Crystal  System  Functional  Remark  Stable charge state for EF from EV to EC in Al0.25Ga0.75N [e]
N dangling bond (backed by two Ga and one Al) with Se in place of the N near the interface of Al2O3 on Al0.25Ga0.75N(0001)  in the Al0.25Ga0.75N, 1.3 Å away from interface 2 with Al2O3, nitrogen face (000-1)  DFT (r2SCAN)  one site in one model; shallow levels aren't counted  0.00